Simulation summary

Task: estimate the DD-RSH-CAM with spin-orbit coupling result for GaAlAs2 (R3m).
Answer: theoretical band gap 1.9 eV

Task: estimate the r2SCAN meta-GGA result for Heusler SnNiRh<sub>2</sub> (non-spin-polarized).
Answer: density 11.05 g/cm³, cohesive energy 4.93 eV/atom and states at Fermi level 2.02 per eV per atom

Q: What does r2SCAN meta-GGA give for Os<sub>6</sub>HfGd<sub>2</sub> (R-3m)?
A: The largest atomic moment is 7.10 μB, the size of the spin polarisation at Fermi level is 0.0 % and the lead of parallel spins over the best other order is 0.0 meV per magnetic atom.

Q: What does HSE06 hybrid DFT give for CaCl2 (Pbcn)?
A: The theoretical least direct gap is 7.17 eV.
As measured, CaCl2 (Pnnm) has a band gap of 10.5 eV (single crystal, XPS and quantum yield).

Task: estimate the DFT (PBE) result for DyPt2Si (Pnma).
Answer: formation energy -1.2 eV/atom

Task: estimate the r2SCAN+rVV10 result for IF<sub>3</sub> (iodine trifluoride) (Pnma).
Answer: volume 17 Å³/atom

Q: What does r2SCAN meta-GGA give for HgCl (mercury(I) chloride) (I4/mmm)?
A: The magnetic moment is 0.0 μB/atom.

Q: What does HSE06 hybrid DFT give for Cu2BeSiS4 (I-42m)?
A: The theoretical least direct gap is 2.90 eV and the density is 3.61 g/cm³.

Q: What does r2SCANh give for titanium dioxide(B)?
A: The formation energy is -3.4 eV/atom.
When TiO2 (rutile, P42/mnm) is measured, the formation enthalpy is -944 kJ/mol, or -3.261 eV/atom (298 K).

Task: estimate the DFT (PBE) result for Rh<sub>2</sub>CsTe<sub>2</sub> (I4/mmm).
Answer: density 6.96 g/cm³, energy above competing phases 57 meV/atom, cohesive energy 3.85 eV/atom and states at Fermi level 1.16 per eV per atom

Task: estimate the DFT (PBE) result for MnNaRb<sub>2</sub>O<sub>4</sub> (P2<sub>1</sub>/m).
Answer: largest atomic moment 1.37 μB, magnetisation 0.00 T and lead of parallel spins over the best other order 0.0 meV per magnetic atom

Task: estimate the r2SCAN meta-GGA result for Ni<sub>3</sub>NaO<sub>6</sub> (P-31m) (remark: the magnetic order is undecided).
Answer: magnetic moment 0.1 μB/atom